| compound | space group | theory | E_form [eV per atom] |
|---|---|---|---|
| Bi2Y6Sb3Te | C2/m | r²SCAN+rVV10 | -1.4 |
| ZrPu2K3Se6 | C2/m | r²SCAN+rVV10 | -1.7 |
| ZnPtY2 | Amm2 | r2SCAN | -0.9 |
| WNiRh6 | C2/m | r2SCAN | -0.1 |
| W4V9 | R-3m | r2SCAN | 0.0 |
| Sn3BaSb4 | Pnma | r²SCAN+rVV10 | -0.4 |
| Nb3ScBa4O12 | Im-3m | r2SCAN | -3.3 |
| Cu2TlICl2 | P2_1/m | r²SCAN+rVV10 | -0.7 |